Gd2CoAl4Ge2(1 0 1) (I4/mmm, #139), 8.0 Å film by DFT-PBEsol -> vacuum work function 3.9 eV
Zr4AuAs (P4/mcc, #124) by DFT-PBEsol -> second-order elastic constant C33 179.1 GPa, second-order elastic constant C44 81.43 GPa, νH 0.300, vL (polycrystal) 4.883 km/s, polycrystalline shear wave velocity 2.609 km/s, Debye temperature from elastic constants 320.2 K
MgIn2Ga9 (P4/mmm, #123), lead incorporated on the indium sublattice, 1 in 8 by DFT-r2SCAN (remark: doubtful: it relaxed to a cell whose proportions differ from the given one's by over 8%) -> substitutional energy -0.5 eV
Ti3Ir2Zn3 (P-62m) by DFT-PBEsol -> density of states within about 0.2 eV of the Fermi energy 0.585 states/eV per atom, GH 61.55 GPa, modulus of elasticity (Hill average) 162.9 GPa, second-order elastic constant C11 222.7 GPa, second-order elastic constant C12 126.6 GPa, second-order elastic constant C13 106.6 GPa
Cu2SbTe3(0 1 0) (Cc, #9), 14.7 Å film by DFT-r2SCAN -> density of states within about 0.2 eV of the Fermi energy 0.467 states/eV per atom
Sc5SnTe5(0 1 0) (C2/m, #12), 8.7 Å film by DFT-r2SCAN -> density of states within about 0.2 eV of the Fermi energy 0.391 states/eV per atom
LuGaO3 (R-3c, #167) by r²SCAN+D3(BJ)-ATM -> heat of formation -2.9 eV per atom
CaYPt4Sn2 (P-6m2, #187), neutral tin vacancy, 32-atom cell by DFT-r2SCAN -> average displacement of first-nearest-neighbor atoms away from the defect site -0.006 Å, maximum host-atom displacement 0.206 Å
In2Au4SbBi (I4/mmm, #139) by DFT-r2SCAN -> cell parameter a 5.743 Å, lattice parameter c 11.52 Å
BaPt2Zn4(1 0 0) (P4_2/mnm, #136), 11.8 Å film by DFT-r2SCAN -> vacuum work function 3.8 eV
CuMoO4-III (P-1), (010) surface, 9.7 Å film by DFT-HSE06 (remark: not the ground state) -> E_vac − E_VBM 8.2 eV
PdNi2Sn4 (C2/m, #12) by DFT-r2SCAN -> heat of formation -0.3 eV per atom